First-principles data

With HSE06 ΔSCF on r2SCAN+rVV10 geometries, we obtain for a surface O atom (bonded to Si, and to C of the adsorbate; 0.2 Å below the adsorbate-free surface's top heavy atom) beside reacted acetone (inserted into a surface Si-O bond) on dehydrated amorphous SiO2 surface exposing strained silicon atoms and bearing 1.4 free OH groups per square nanometer (coverage = 0.69/nm2) (remark: its lab check passed, but had no case like this; one small patch, and a learned potential made the glass; the surface is metastable, as it has a lower form; other products may be lower) a core-level O 1s binding energy (from the vacuum level of the adsorbate-free surface, calibrated to one measured line) of 537.96 eV and a core-level O 1s binding-energy shift (relative to the substrate's own line) of -0.19 eV.